Computed values

| compound | symmetry | theory | electron density of states mass [m_e] | effective density of conduction states at 300 K [per cm³] | distance to the next conduction band of its spin [eV] | hole mass [m_e] | hole density of states mass [m_e] | effective density of valence states at 300 K [per cm³] |
|---|---|---|---|---|---|---|---|---|
| monoclinic Na3Mg2RuO6 | #12 | DFT-r2SCAN | 12 | 1e+21 | 0.02 | 3.9 | 4.4 | 2.3e+20 |